- amorphous Si3N4 with 4.3 NH2 and 4.3 NH per nm², reaction RuO4 → RuO4* (in which the surface's Si-N bond parts) at a full inhibitor layer of acetic acid (bound by AcOH + NH2* → C2H3O2* + NH3; 4.3 per nm²), less one molecule per cell,, 1.16 nm² cell, gas at 10 Pa: transition-state theory on HSE06-D3(BJ)//r2SCAN+rVV10 (remark: not checked against measurements; an upper limit; from a constrained structure, not a true saddle; its edge-sharing tetrahedra may be unusually reactive; one patch of a glass that a learned potential made; other bonds change too; the slab has a lower form; the true top may be higher; with estimated vibrations) log10 of the rate constant from the adsorbed state in s⁻¹ at 250 °C 1.1
- bare W(110), reaction [C6H5N]H* + Hf(MeCp)2Me(OMe) → [C6H5N]Hf(MeCp)2(OMe)* + CH4 (Hf(MeCp)2Me(OMe) = methoxo(methyl)bis(methylcyclopentadienyl)hafnium) at a full inhibitor layer of aniline (bound by aniline → C6H6N* + ½ H2; 2.0 per nm²), 1.48 nm² cell, gas at 10 Pa: transition-state theory on optB88-vdW//r2SCAN+rVV10 (remark: not checked against measurements; a spectator ligand has slipped on or left its metal; with estimated vibrations) log10 of the rate constant from the adsorbed state in s⁻¹ at 250 °C -0.1
- a-SiO2 with a surface OH coverage of 4.1 per nm², reaction [C2H3O2]* + MoO2Br2 → Br* + [C2H3O2]MoO2Br at a full inhibitor layer of acetic acid (bound by AcOH + OH* → C2H3O2* + H2O; 3.4 per nm²), less one molecule per cell,, 1.45 nm² periodic slab, gas held at 10 Pa: transition-state theory on ωB97M-V//r2SCAN+rVV10 (remark: not checked against measurements; one patch of a glass that a learned potential made; the slab has a lower form; with estimated vibrations) log10 of the rate constant from the adsorbed state in s⁻¹ at 400 °C -1.5
- a-HfO2 with a surface OH coverage of 6.7 per nm², reaction O-H* + Ru(tmm)(CO)3 → O-Ru(CO)3(tmm·H)* (Ru(tmm)(CO)3 = tricarbonyl(trimethylenemethane)ruthenium) at a full inhibitor layer of ethanol (bound by EtOH + OH* → C2H5O* + H2O; 5.9 per nm²), less one molecule per cell,, 1.19 nm² periodic slab, gas held at 10 Pa: transition-state theory on HSE06-D3(BJ)//r2SCAN+rVV10 (remark: not checked against measurements; from a constrained structure, not a true saddle; one patch of a glass that a learned potential made; with estimated vibrations) log10 of the rate constant from the adsorbed state in s⁻¹ at 250 °C -11.1
- bare Ru(0001), reaction Ru(tmm)(CO)3 → Ru(tmm)(CO)3* (between the inhibitors; Ru(tmm)(CO)3 = tricarbonyl(trimethylenemethane)ruthenium) at a full inhibitor layer of ethanol (bound by EtOH → C2H5O* + ½ H2; 5.7 per nm²), less one molecule per cell,, 1.57 nm² cell, gas at 10 Pa: transition-state theory on optB88-vdW//r2SCAN+rVV10 (remark: not checked against measurements; from a constrained structure, not a true saddle; the inhibitors move aside, over an unknown barrier; the top may be a constrained point on the way into the layer; with estimated vibrations) log10 of the rate constant from the adsorbed state in s⁻¹ at 250 °C 6.1
- bare Mo(110), reaction MoCl5 → MoCl4* + Cl* at a full inhibitor layer of acetylacetone (enol) (bound by Hacac → C5H7O2* + ½ H2; 3.3 per nm²), 1.54 nm² cell, gas at 10 Pa: transition-state theory on optB88-vdW//r2SCAN+rVV10 (remark: not checked against measurements; each molecule is taken to wait as the bound ion; from a constrained structure, not a true saddle; the adsorbed precursor is ionized, so this holds only at about one per cell; the top may be a constrained point on the way into the layer; with estimated vibrations) log10 of the rate constant from the adsorbed state in s⁻¹ at 400 °C 3.5
- amorphous Al2O3 with 7.2 OH per nm², reaction O-[C3H9Si]* + MoO2Cl2 → O-MoOCl2(O[C3H9Si])* at a full inhibitor layer of hexamethyldisilazane (bound by SiMe3(NHSiMe3) + H* → SiC3H9* + SiC3H11N; 2.7 per nm²), 1.11 nm² cell, gas at 10 Pa: transition-state theory on rev-vdW-DF2//r2SCAN+rVV10 (remark: not checked against measurements; one patch of a glass that a learned potential made; the slab has a lower form; with estimated vibrations) log10 of the rate constant from the adsorbed state in s⁻¹ at 400 °C 3.0